Calculated properties

VPd14Ga in P4/mmm, neutral Ga antisite on the Pd site (site 5 of 5), relative to the pure elements, supercell of 32 atoms by DFT-HSE06 (remark: doubtful: it includes the strain energy of another functional's geometry) => defect formation energy -2.34 eV
ordered Si0.75Ge0.25S in C2 by r2SCAN+D3(BJ) => volume 24.2 Å³/atom
PuSb in Fm-3m, (001) surface, 6.1 Å film by PBEsol+SOC => net moment 2.35 μB/atom
Fe3Ni in R-3m, (0001) surface, 6.5 Å film by DFT-HSE06 => work function 3.60 eV
TaWS4 in Pmmn by DFT-PBEsol => density of states within about 0.4 eV of the Fermi level 0.442 states/eV per atom
Zr4InSiC2 in P-6m2, (11-20) surface plane, 5.0 Å thick film by DFT-PBEsol => density of states within about 0.2 eV of the Fermi level 0.698 states/eV per atom
ordered Ga0.75Al0.25P in I212121, P-site Sb (next to 1 Al and 3 Ga), 1 in every 16 substituted by DFT-r2SCAN => theoretical widest gap near the Fermi level 1.609 eV, theoretical gap between filled and empty levels 1.609 eV
K2ZrF6 in C2/c, (010) surface plane, 11.4 Å thick film by r2SCAN+SOC => ionization energy 7.55 eV
YCuMnTe3 in Cmcm, two-dimensional (2D) nanosheet, thickness of 2 layers by r2SCAN+rVV10 => net moment 0.83 μB/atom
TiN3Cl3 in P-1, neutral missing Ti atom, 28 atoms per supercell by rVV10 => net spin moment of the cell 2 μB, largest spin moment on one atom 0.401 μB
CdSn5Se6 in C2/m, neutral Se vacancy (site 1 of 2), 36-atom cell, from the pure elements by r2SCAN+rVV10 => defect formation energy 1.84 eV
RhTeBr in C2/m, two-dimensional (2D) nanosheet, 1 layer thick by DFT (LDA) => ionization energy 5.53 eV
Zr3CoBi in P21/m, (010) surface, 7.9 Å film by r2SCAN+rVV10 => surface energy 1.85 J/m2
SrIrO4 in C2/c by DFT-PBEsol => density of states within about 0.4 eV of the Fermi level 0.722 states/eV per atom
Ag2Cu2In in R-3m by PET-OMat-S (machine-learned potential) => energy of formation 0.15 eV/atom
MgCd2SSe2 in Cmc21 by MACE-MPA-0+D3(BJ) (machine-learned potential) => volume 26.7 Å³/atom